Within r²SCAN, HgMn2Mg3Te6 (P3m1) (remark: not the ground state) is found to have an energy of formation of -0.75 eV/atom.
Within GGA-PBEsol, HfAgCuMgTe4 (I-4) is found to have a bulk modulus of 48 GPa.